[r²SCAN] Y11Mg9Pt4 in Cmmm: Y 4d PDOS at EF (states/eV/Y atom) = 1.27, Pt 5d PDOS at EF (states/eV/Pt atom) = 0.11
[r²SCAN] La3Ta2P2N4 in No. 139: La 5d PDOS at EF (states/eV/La atom) = 0.11, La 4f PDOS at EF (states/eV/La atom) = 0.044, Ta 5d PDOS at EF (states/eV/Ta atom) = 0.36, P 3p PDOS at EF (states/eV/P atom) = 0.13, N 2p PDOS at EF (states/eV/N atom) = 0.029
[r²SCAN] Ga12Al6Sn in No. 166: Ga 4s PDOS at EF (states/eV/Ga atom) = 0.088, Ga 4p PDOS at EF (states/eV/Ga atom) = 0.26, Al 3p PDOS at EF (states/eV/Al atom) = 0.19, Sn 5s PDOS at EF (states/eV/Sn atom) = 0.072, Sn 5p PDOS at EF (states/eV/Sn atom) = 0.34
[r²SCAN] ScPt2Sn in No. 59: Sc 3d PDOS at EF (states/eV/Sc atom) = 0.61, Pt 5d PDOS at EF (states/eV/Pt atom) = 0.33, Sn 5s PDOS at EF (states/eV/Sn atom) = 0.057, Sn 5p PDOS at EF (states/eV/Sn atom) = 0.45
[r2SCAN+rVV10] Ba3SrAs2N in Immm: Ba 5d PDOS at EF (states/eV/Ba atom) = 0.12, Sr 4d PDOS at EF (states/eV/Sr atom) = 0.064, As 4s PDOS at EF (states/eV/As atom) = 0.003, As 4p PDOS at EF (states/eV/As atom) = 1.18, N 2p PDOS at EF (states/eV/N atom) = 0.70
[r²SCAN] Ba2PdSn6 in No. 164: Ba 5d PDOS at EF (states/eV/Ba atom) = 0.22, Pd 4d PDOS at EF (states/eV/Pd atom) = 0.16, Sn 5s PDOS at EF (states/eV/Sn atom) = 0.061, Sn 5p PDOS at EF (states/eV/Sn atom) = 0.36
[r²SCAN] FeAl12 in Im-3: Fe 3d PDOS at EF (states/eV/Fe atom) = 0.42, Al 3p PDOS at EF (states/eV/Al atom) = 0.13
[r²SCAN] Mg3Ag4Ga2 in No. 12: Ag 4d PDOS at EF (states/eV/Ag atom) = 0.044, Ga 4s PDOS at EF (states/eV/Ga atom) = 0.084, Ga 4p PDOS at EF (states/eV/Ga atom) = 0.51
[r²SCAN] Sr2Ir2Si in C2/c: Sr 4d PDOS at EF (states/eV/Sr atom) = 0.20, Ir 5d PDOS at EF (states/eV/Ir atom) = 0.27, Si 3p PDOS at EF (states/eV/Si atom) = 0.26
[r²SCAN] Ca3Ni2As3 in Cmcm: Ca 3d PDOS at EF (states/eV/Ca atom) = 0.21, Ni 3d PDOS at EF (states/eV/Ni atom) = 0.73, As 4s PDOS at EF (states/eV/As atom) = 0.020, As 4p PDOS at EF (states/eV/As atom) = 0.45
[r²SCAN] Cu4Zn in No. 12: Cu 3d PDOS at EF (states/eV/Cu atom) = 0.093, Zn 3d PDOS at EF (states/eV/Zn atom) = 0.008
[r²SCAN] LaZrRh in No. 129: La 5d PDOS at EF (states/eV/La atom) = 1.13, La 4f PDOS at EF (states/eV/La atom) = 0.094, Zr 4d PDOS at EF (states/eV/Zr atom) = 0.90, Rh 4d PDOS at EF (states/eV/Rh atom) = 0.25
[r2SCAN+rVV10] TaTe4 in P4/mcc: Ta 5d PDOS at EF (states/eV/Ta atom) = 0.43, Te 5s PDOS at EF (states/eV/Te atom) = 0.012, Te 5p PDOS at EF (states/eV/Te atom) = 0.21
[r²SCAN] CaMg8 in No. 139: Ca 3d PDOS at EF (states/eV/Ca atom) = 0.81
[r²SCAN] Ba5Rh2Ag in No. 140: Ba 5d PDOS at EF (states/eV/Ba atom) = 0.81, Rh 4d PDOS at EF (states/eV/Rh atom) = 0.31, Ag 4d PDOS at EF (states/eV/Ag atom) = 0.021
[r²SCAN] La3CO2 in No. 70: La 5d PDOS at EF (states/eV/La atom) = 0.37, La 4f PDOS at EF (states/eV/La atom) = 0.056, C 2p PDOS at EF (states/eV/C atom) = 0.082, O 2p PDOS at EF (states/eV/O atom) = 0.030
[r²SCAN] Zr3Ni3PdAs4 in No. 6: Zr 4d PDOS at EF (states/eV/Zr atom) = 0.24, Ni 3d PDOS at EF (states/eV/Ni atom) = 0.19, Pd 4d PDOS at EF (states/eV/Pd atom) = 0.075, As 4s PDOS at EF (states/eV/As atom) = 0.005, As 4p PDOS at EF (states/eV/As atom) = 0.070
[r²SCAN] Mg4Ag2Zn3 in P-3m1: Ag 4d PDOS at EF (states/eV/Ag atom) = 0.023, Zn 3d PDOS at EF (states/eV/Zn atom) = 0.004
[r²SCAN] Heusler CeAu2In: Ce 5d PDOS at EF (states/eV/Ce atom) = 0.66, Ce 4f PDOS at EF (states/eV/Ce atom) = 0.76, Au 5d PDOS at EF (states/eV/Au atom) = 0.090, In 5s PDOS at EF (states/eV/In atom) = 0.025, In 5p PDOS at EF (states/eV/In atom) = 0.53
[r²SCAN] LaSc2Cu2Ga2 in No. 166: La 5d PDOS at EF (states/eV/La atom) = 0.51, La 4f PDOS at EF (states/eV/La atom) = 0.057, Sc 3d PDOS at EF (states/eV/Sc atom) = 0.49, Cu 3d PDOS at EF (states/eV/Cu atom) = 0.075, Ga 4s PDOS at EF (states/eV/Ga atom) = 0.012, Ga 4p PDOS at EF (states/eV/Ga atom) = 0.21
[r²SCAN] Y3NiIn3Si2 in No. 189: Y 4d PDOS at EF (states/eV/Y atom) = 0.65, Ni 3d PDOS at EF (states/eV/Ni atom) = 0.84, In 5s PDOS at EF (states/eV/In atom) = 0.084, In 5p PDOS at EF (states/eV/In atom) = 0.24, Si 3p PDOS at EF (states/eV/Si atom) = 0.22
[r²SCAN] In5Sn in No. 155: In 5s PDOS at EF (states/eV/In atom) = 0.13, In 5p PDOS at EF (states/eV/In atom) = 0.31, Sn 5s PDOS at EF (states/eV/Sn atom) = 0.080, Sn 5p PDOS at EF (states/eV/Sn atom) = 0.51
[r²SCAN] Tb2Ni3Si5 in Ibam: Tb 5d PDOS at EF (states/eV/Tb atom) = 0.28, Ni 3d PDOS at EF (states/eV/Ni atom) = 0.25, Si 3p PDOS at EF (states/eV/Si atom) = 0.16
[r²SCAN] SrAgIn5 in P4/mmm: Sr 4d PDOS at EF (states/eV/Sr atom) = 0.40, Ag 4d PDOS at EF (states/eV/Ag atom) = 0.091, In 5s PDOS at EF (states/eV/In atom) = 0.10, In 5p PDOS at EF (states/eV/In atom) = 0.40